Simulation summary

crystal & space group & method & result \\
\hline
Fe$_9$Ti$_7$O$_{24}$ & #1 & r2SCAN+U & mean Bader effective charge Q$_B$ of Fe 1.59 e; mean Bader effective charge Q$_B$ of Ti 2.35 e; mean Bader effective charge Q$_B$ of O -1.28 e \\
C10H6Br2O2S3 & P-1 & r2SCAN+rVV10 shifted to the HSE06 gap & refractive index for 589 nm light polarised at an angle of 43° to the a-axis 1.69; refractive index (589 nm, 48° from c) 2.02; principal refractive index at 589 nm (33° from b) 2.26 \\
Sr$_3$Fe$_2$TeO$_9$ & #165 & r2SCAN+U & electron mass m* in the basal (ab) plane 3.1 mₑ; electron mass parallel to the c-axis 9.3 mₑ \\
Zr$_3$Cu & #123 & DFT-r2SCAN & density of states at the Fermi level 0.69 per eV per atom \\
Ta$_5$AuS & #216 & DFT-r2SCAN & principal component of the electric field gradient at the sulfur site -1.66 ×10²¹ V/m²; sulfur electric field gradient (EFG) asymmetry parameter 0.00; absolute value of the nuclear quadrupole coupling constant of sulfur 2.78 MHz; max. NQR freq. (S) 1.39 MHz \\
Li$_3$Mg$_5$GeSb$_3$ & #160 & r2SCAN shifted to the HSE06 gap & refractive index at 589 nm (E ⊥ c) 3.87; index of refraction along c at a wavelength of 589 nm 3.63 \\
BaNb$_2$N$_4$ & #9 & r2SCAN + SOC & valence-band spin splitting 0.00 meV; conduction-band spin splitting Δ$_c$ 20 meV \\
synchysite CaCe(CO$_3$)$_2$F & - & r2SCAN+U & theoretical energy gap 1.96 eV \\
K$_3$In$_3$RhO$_8$ & #166 & DFT-r2SCAN & electron mass m* in the basal (ab) plane 2.1 mₑ; electron mass parallel to the c-axis 5.3 mₑ \\
TlAl(SO$_4$)$_2$ & #164 & DFT-HSE06 & theoretical smallest direct band-gap energy E$_g$,dir 6.79 eV; theoretical band gap including spin-orbit coupling 6.35 eV; theoretical direct band gap with SOC 6.48 eV \\
CrP$_2$O$_6$ & #15 & r2SCAN+U & mean Bader effective charge Q$_B$ of Cr 1.58 e; mean Bader effective charge Q$_B$ of P 3.89 e; mean Bader effective charge Q$_B$ of O -1.56 e \\
C$_{17}$H$_{15}$NO & #2 & r2SCAN+rVV10 & electron effective mass in a direction tilted 8 degrees from the a axis 2.1 mₑ; conduction-band effective mass at 15° from the normal to the (001) plane 7.2 mₑ; electron effective mass at 15° from the b axis 19 mₑ \\